Calculations on a neutral W interstitial in W2MoSe2Te4 in P-6m2 (36-atom cell) with r2SCAN meta-GGA (remark: doubtful: the moment doesn't fit the electron count, so bands are partly filled on this k-mesh) yield a net spin moment of the cell of 0.889 μB and a largest spin moment on one atom of 0.195 μB.

Calculations on the TiPt2 (0 1 0) surface in Immm, orthorhombic (d_slab = 11.3 Å) with DFT (PBEsol) yield a density of states within about 0.2 eV of the Fermi level of 0.865 states/eV per atom.